Computed values

When MgPb$_{2}$SeTe$_{2}$ in I4/mmm (using the Pb$_{2}$CdSeTe$_{2}$ cell parameters) is calculated with HISS, the calculated minimum direct energy gap is 1.696 eV.

We ran EAM (force field) on the Ti-Co-Al compound Ti$_{2}$Co$_{3}$Al in Cmmm (remark: without LO-TO splitting) and found that its highest optical phonon frequency at Γ is 308 1/cm.

When ordered Hf$_{3}$Zr$_{0.5}$Ti$_{0.5}$O in P4/mmm is calculated with HSE, the ΔH$_{f}$ is -1.0 eV atom⁻¹.

When cesium rubidium copper antimonide (Cs$_{4}$RbCuSb$_{2}$) in R$\bar{3}$m is calculated with r²SCAN, the m$_{e}$* is 0.23 mₑ.